Task: estimate the r²SCAN+rVV10 result for GaEt3 adsorbed on Si(100)-(2×1), with one Cl on each dimer atom (coverage 0.85 per nm², intact) (remark: at best metastable, as a reacted form is lower in r2SCAN+rVV10).
Answer: shortest nonbonded distance from adsorbate Ga to surface Cl 3.01 Å and largest change in Ga-C bond length on adsorption 0.010 Å